Computed values

compound	space group	case	method	remark	result
Ca3Cu7Ga2	C2/m	Si on the Ga site, substituted fraction x = 1/6	DFT-LDA	-	D(E) averaged from about 0.4 eV below to about 0.4 eV above E_F 0.472 states/eV per atom
Mo2Si3C5	Imm2	-	HSE	doubtful: it includes the strain energy of another functional's geometry	formation energy per atom 0.36 eV per atom
LaBS3	P21/m	(100) surface, 15.1 Å film	SevenNet-0 (machine-learned potential)	-	surface formation energy 0.21 J m-2
SrRh4P3	P4/mmm	neutral Rh monovacancy, supercell size: 32 atoms, reference: pure elements	r²SCAN	-	energy of formation 2.07 eV